DFT results

Task: estimate the DFT (r2SCAN) result for trigonal MnPbCs2Br6 (P-3m1) (remark: without LO-TO splitting).
Answer: ω_max(Γ) 179 cm⁻¹

Q: What does HSE06+BSE give for orthorhombic BiInO3 (bismuth indate) (Pmc21)?
A: The electron–hole binding energy of the lowest direct excitonic state is 0.398 eV and the refractive index n at 589 nm with electron-hole interaction is 2.449.